Calculated properties

Compound	System	Functional	Remark	Harmonic vibrational frequency [cm-1]	Harmonic freq. (deuterated, H → D) [cm-1]
α-cristobalite SiO2(101) with a single-silanol density of 4.9 nm⁻²	band of the Hf-O stretch of OH bonded to Hf (one mode per cell) at the reacting site before the step Hf-O-H* + Hf(NMe2)4 → Hf-O-Hf(NMe2)3* + HNMe2 (earlier: HfCl4 binds at O-H and loses Cl as HCl, then H2O replaces the grafted group's Cl with OH, releasing HCl (three times)), simulation cell of 1.6 nm²	r²SCAN+rVV10	such values missed their lab check in r2SCAN+rVV10; less sure, as it couples to atoms that were held	702	678